Simulation summary

Task: estimate the transition-state theory on r²SCAN+rVV10 result for the reaction C7H5O2* + H* → PhCOOH at a full inhibitor layer of benzoic acid (bound by PhCOOH + OH* → C7H5O2* + H2O; 3.4 per nm²) on amorphous SiO2 surface bearing 4.1 OH groups per nm² (1.45 nm² surface unit cell) (remark: this method missed its lab check on layers' densities and losses; one patch of a glass that a learned potential made; the slab has a lower form; with estimated vibrations).
Answer: activation energy from the local Arrhenius slope for gaseous product desorption at 250 °C 0.82 eV, log10 of the prefactor of desorption of the gaseous product in s⁻¹ at 250 °C 17.3 and log10 of the desorption rate constant of the gaseous product in s⁻¹ at 250 °C 9.4

Task: estimate the r²SCAN+rVV10 result for the reaction [C4H7O2]* + Hf(NMe2)4 → NMe2* + [C4H7O2]Hf(NMe2)3* (Hf(NMe2)4 = tetrakis(dimethylamido)hafnium) at a full inhibitor layer of butanoic acid (bound by nPrCOOH + OH* → C4H7O2* + H2O; 5.0 per nm²) on amorphous HfO2 surface bearing 6.7 OH groups per nm² (1.19 nm² surface unit cell) (remark: not checked against measurements; from a constrained structure, not a true saddle; one patch of a glass that a learned potential made).
Answer: energy of the transition state with respect to the separated reactants 2.39 eV and barrier height measured from the adsorbed state 3.09 eV

Q: What does rev-vdW-DF2//r²SCAN+rVV10 give for tetrakis(dimethylamido)hafnium adsorbed on a full inhibitor layer of butyltrihydroxysilane (bound by Si(nBu)(OH)3 → SiC4H11O3* + ½ H2; 5.4 per nm²) on bare W(110) (1.48 nm² cell) (remark: not checked against measurements)?
A: The molecular E_ads, negative for exothermic adsorption is -0.49 eV.

Task: estimate the transition-state theory on rev-vdW-DF2//r²SCAN+rVV10 result for the reaction Ir(acac)3 → Ir(acac)2* + acac* (Ir(acac)3 = tris(acetylacetonato)iridium) on bare Ru(0001) (1.57 nm² cell, gas at 10 Pa) (remark: this method missed its lab check on sticking probabilities; crowded by its periodic images; the adsorbed molecule has a nearly broken bond; the product can fall back, so it assumes a further step that takes 1 s; with estimated vibrations).
Answer: log₁₀ of the net reaction rate per surface site (s⁻¹) at 150 °C, side reactions ignored -2.2, log₁₀ of the net reaction rate per surface site (s⁻¹) at 250 °C, side reactions ignored -0.5, log₁₀ of the net reaction rate per surface site (s⁻¹) at 350 °C, side reactions ignored -0.4 and log₁₀ of the net reaction rate per surface site (s⁻¹) at 450 °C, side reactions ignored -0.3

Q: What does transition-state theory on r²SCAN+rVV10 give for the reaction C6H5S* + H2 → PhSH + H* at a full inhibitor layer of benzenethiol (bound by PhSH → C6H5S* + ½ H2; 2.8 per nm²) on clean (100) surface of TiN (lateral cell area 1.78 nm², under 10 Pa of gas) (remark: this method missed its lab check on layers' densities and losses; other bonds change too; the loss may only thin the layer)?
A: The log₁₀ of the net reaction rate per surface site (s⁻¹) at 150 °C, side reactions ignored is -18.5, the log₁₀ of the net reaction rate per surface site (s⁻¹) at 250 °C, side reactions ignored is -13.4, the log₁₀ of the net reaction rate per surface site (s⁻¹) at 350 °C, side reactions ignored is -10.0 and the log₁₀ of the net reaction rate per surface site (s⁻¹) at 450 °C, side reactions ignored is -7.6.

Task: estimate the transition-state theory on rev-vdW-DF2//r²SCAN+rVV10 result for the reaction Ru(EtCp)2 → C14H17Ru* + H* (by C-H scission; Ru(EtCp)2 = bis(ethylcyclopentadienyl)ruthenium) at a full inhibitor layer of butyl(dimethylamino)dimethylsilane (bound by SiMe2(nBu)(NMe2) → SiC8H20N* + ½ H2; 1.3 per nm²), less one molecule per cell, on bare Cu(111) surface (lateral cell area 1.48 nm², under 10 Pa of gas) (remark: not checked against measurements; an unconfirmed saddle; the inhibitors move aside, over an unknown barrier; with estimated vibrations).
Answer: Arrhenius activation energy referenced to the adsorbed state at 250 °C 1.49 eV, log10 of the first-order rate constant for reaction of the adsorbed species, in s⁻¹, at 250 °C -0.5, log10(k_rev/s⁻¹) at 250 °C 8.8 and log10 of the reactive sticking coefficient at 250 °C -10.7